DFT results

Within HSE, interstitial K in rhombohedral Bi2Se3 (R-3m) is found to have a distance from the K atom to its nearest neighbour, Se (charge +1) of 2.97 Å.